## CaSbS2I in C2/m
r2SCAN with spin-orbit coupling results
E_inv (r2SCAN, negative for inverted bands): 1.26 eV

## chalcopyrite CdSnAs2 in I-42d
r2SCAN with spin-orbit coupling results
E_inv (r2SCAN, negative for inverted bands): -0.09 eV